First-principles data

| Compound | System | Method | Result |
|---|---|---|---|
| gaseous Si(tBu)Cl3 | - | PBE0-D3(BJ) | central-atom-to-ligand Si-C distance 1.873 angstrom; central-atom-to-ligand Si-Cl distance 2.044 angstrom; intrinsic atomic orbital (IAO) charge of the central Si atom 1.12 e; Q$_{Bader}$ of the central Si 2.87 e |
| gaseous Si(nPr)(OMe)3⁺ | doublet, cation of: trimethoxy(propyl)silane | ωB97X-D3(BJ) | central atom–ligand distance d(Si–C) 2.153 angstrom; central atom–ligand distance d(Si–O) 1.585 angstrom; C-Si-O bond angle (min.) 98 deg; largest C–Si–O bond angle 103 deg; minimum bond angle θ(O–Si–O) 116 deg; maximum O–Si–O valence angle 117 deg |
| product-side complex on the gas-phase ligand-exchange pathway from Co(CH$_2$CHCH$_2$)(CO)$_3$ + SiH$_2$Cl$_2$ to CoH(CO)$_3$ + SiHCl$_2$CH$_2$CHCH$_2$ | singlet | ωB97X-D3(BJ) | Si–C distance (bond formed in the reaction) 1.86 angstrom; Si-C Mayer bond order (bond formed by the reaction) 1.09 |
| activated complex of the gas-phase reaction in which Si$_2$H$_6$ silylates Ni(CH$_2$CHCH$_2$)$_2$ to yield Ni(CH$_2$CHCH$_2$)(SiH$_3$) and SiH$_3$CH$_2$CHCH$_2$ | singlet path | ωB97X-D3(BJ) | length of the forming Si–C bond 2.11 angstrom; Mayer bond order between the bond-forming Si and C atoms 0.71 |
| transition state of the gas-phase ligand exchange Si(CH3)3(N(CH3)2) + Si2H6 → SiH(CH3)2(N(CH3)2) + CH3SiH2SiH3 | singlet path | ωB97X-D3(BJ) | length of the forming Si–C bond 2.12 angstrom; Mayer bond order between the bond-forming Si and C atoms 0.64 |
| product complex of the gas-phase silylation Mo(CH2CHCH2)Cp(CO)2 + Si2H6 → Mo(SiH3)Cp(CO)2 + SiH3CH2CHCH2 | singlet | ωB97X-D3(BJ) | Si–C distance (bond formed in the reaction) 1.88 angstrom; Si-C Mayer bond order (bond formed by the reaction) 1.05 |
| first intermediate in the aqueous cleavage of the Si-C bond of SiF3-CH2SiH3 (a cluster model of SiC or SiCO) by water | 3 further explicit waters, in pure water, associative path; at this point: adduct | B3LYP-D4/C-PCM | Si-C bond distance (bond to the leaving group) 1.860 angstrom; new Si–O bond length 1.747 angstrom; angle θ between the newly formed bond and the bond to the leaving group (LG) 120 deg |
| the second transition state in the aqueous cleavage of the Si-C bond of SiF3-CH3 (a cluster model of a low-k organosilicate) by water | 3 further explicit waters, in pure water, associative path; at this point: Si-C breaks and 2 H transfers | B3LYP-D4/C-PCM | Si-C bond distance (bond to the leaving group) 2.041 angstrom; imag. freq. (abs. value) 1211 cm-1 |
| gaseous SiMe2(NMe2)2⁺ | doublet, cation of: bis(dimethylamino)dimethylsilane | ωB97X-D3(BJ) | central atom–ligand distance d(Si–C) 1.842 angstrom; central atom–ligand distance d(Si–N) 1.764 angstrom; C–Si–C angle 113 deg; angle C-Si-N 112 deg; N–Si–N angle 94 deg |
| gaseous Si(CH2Ph)(OMe)3 | name: (benzyl)trimethoxysilane | ωB97X-D3(BJ) | central atom–ligand distance d(Si–C) 1.863 angstrom; shortest center-to-ligand Si-O distance 1.635 angstrom; longest Si–O distance from the central atom to a ligand 1.645 angstrom; C-Si-O bond angle (min.) 107 deg; largest C–Si–O bond angle 113 deg; minimum bond angle θ(O–Si–O) 106 deg |
| first transition state in the aqueous cleavage of the Si-C bond of Si(OH)3-C≡CH (a cluster model of a low-k film, as made or after a plasma) by HF2⁻ | 3 further explicit waters, etchant at 1 mol/L, associative path; at this point: Si-F forms | B3LYP-D4/C-PCM | Si-C bond distance (bond to the leaving group) 1.848 angstrom; imag. freq. (abs. value) 164 cm-1; length of the forming Si–F bond 2.310 angstrom; angle θ between the incipient bond and the bond to the leaving group (LG) 179 deg |
| second transition state in the aqueous oxidation of the Si-C bond of SiF3-CH3 (a cluster model of a low-k organosilicate) by H2O2 | 3 further explicit waters, etchant at 1 mol/L, multistep oxidation; at this point: C-O forms, Si-C breaks and O-O breaks | B3LYP-D4/C-PCM | Si-C bond distance (bond to the leaving group) 2.011 angstrom; imag. freq. (abs. value) 532 cm-1 |